First-principles data

When FrIrO3 (P63/mmc) is calculated with r2SCAN meta-GGA, the bulk modulus K is 41 GPa.